r2SCAN ΔSCF on r2SCAN+rVV10 geometries predicts that a surface Al atom (bonded to 6 Ru and 3 Al, and to O of the adsorbate; 0.1 Å above the adsorbate-free surface's top heavy atom) beside intact adsorbed SO2 on bare RuAl(110) (coverage 1.00 per nm²) (remark: its lab check passed, but had no case like this) has an Al 2p3/2 CLS relative to the substrate component of 0.69 eV, an initial-state contribution to the substrate-referenced aluminum 2p3/2 binding-energy shift of 0.69 eV and a relaxation contribution to the Al 2p3/2 chemical shift with respect to the substrate peak of 0.00 eV.
r2SCAN ΔSCF on r2SCAN+rVV10 geometries gives a surface Al atom (bonded to 6 Ni and 2 Al, and to Cl of the adsorbate; 0.2 Å above the adsorbate-free surface's top heavy atom) beside intact adsorbed AlMe2Cl on bare NiAl(110) (coverage 1.08 per nm²) (remark: its lab check passed, but had no case like this) an Al 2p3/2 CLS relative to the substrate component of 0.46 eV, an initial-state contribution to the substrate-referenced aluminum 2p3/2 binding-energy shift of 0.58 eV and a relaxation contribution to the Al 2p3/2 chemical shift with respect to the substrate peak of -0.12 eV.
r2SCAN ΔSCF on r2SCAN+rVV10 geometries gives a surface Al atom (bonded to 5 O, and to O of the adsorbate; 1.9 Å below the adsorbate-free surface's top heavy atom) beside intact adsorbed acetic acid on amorphous Al2O3 with 7.2 OH per nm² (coverage 0.90 per nm²) (remark: one small patch, and a learned potential made the glass; the surface is metastable, as it has a lower form) an Al 2p3/2 CLS relative to the substrate component of 0.70 eV, an initial-state contribution to the substrate-referenced aluminum 2p3/2 binding-energy shift of 0.53 eV and a relaxation contribution to the Al 2p3/2 chemical shift with respect to the substrate peak of 0.17 eV.
HSE06 ΔSCF on r2SCAN+rVV10 geometries predicts that a surface Al atom (bonded to 3 N; 0.2 Å below the surface's top heavy atom; one of 6 alike) of pristine AlN (101̄0) facet (remark: its lab check passed, but had no case like this) has an Al 2p3/2 CLS relative to the substrate component of 0.87 eV.
HSE06 ΔSCF on r2SCAN+rVV10 geometries predicts that an Al atom (bonded to 3 Br, and to O of the surface) of intact adsorbed AlBr3 on (101)-oriented α-cristobalite SiO₂ with a single-silanol surface concentration of 4.9 × 10¹⁴ cm⁻² (coverage 0.61 per nm²) (remark: not checked against measurements) has an Al 2p3/2 binding energy shift relative to Al bonded to 3 Br in gas-phase AlBr₃ of -1.37 eV.
r2SCAN ΔSCF on r2SCAN+rVV10 geometries gives an Al atom (in C2H6Al; bonded to 2 C, and to Si of the surface) of the adsorbed product of the step Si-H* + AlMe3 → Si-AlMe2* + CH4 on (2×1)-reconstructed Si(100) surface with each dimer atom capped by one H (coverage 0.85 per nm²) (remark: not checked against measurements; the product may have lower forms) an Al 2p3/2 CLS (ref. Al bonded to 3 C in TMAl gas) of -1.29 eV, an initial-state part of the Al 2p3/2 shift (relative to Al bonded to 3 C in gaseous AlMe3) of 0.94 eV and a final-state (screening) part of the Al 2p3/2 shift (relative to Al bonded to 3 C in gaseous AlMe3) of -2.23 eV.
r2SCAN ΔSCF on r2SCAN+rVV10 geometries gives an Al atom (in C2H7AlN; bonded to N and C, and to 3 N of the surface) of the adsorbed product of the step N-AlEt2* + NH3 → N-AlEt(NH2)* + C2H6 (earlier: AlEt3 monomer binds at N-H and loses Et as C2H6) on (0001) surface of β-Si₃N₄ with NH₂ and NH coverages of 6.0 and 6.0 nm⁻² (coverage 0.67 per nm²) (remark: not checked against measurements; the product may have lower forms) an Al 2p3/2 binding energy shift with respect to Al bound to 3 C in gas-phase triethylaluminum of -1.94 eV, an initial-state part of the Al 2p3/2 shift (relative to Al bonded to 3 C in gaseous AlEt3) of -0.71 eV and a final-state (screening) part of the Al 2p3/2 shift (relative to Al bonded to 3 C in gaseous AlEt3) of -1.23 eV.
PBEsol ΔSCF on r2SCAN+rVV10 geometries predicts that an Al atom (in CH3Al; bonded to C, and to 3 Ru of the surface) of reacted AlMe3 (split into CH3Al (on Ru) and 2 × CH3 (on Ru)) on bare Ru(0001) (coverage 0.99 per nm²) (remark: not checked against measurements; other products may be lower) has a core-level Al 2p3/2 binding-energy shift (relative to Al bonded to 3 C in gaseous AlMe3, after adding the adsorbate-free surface's work function) of -1.86 eV.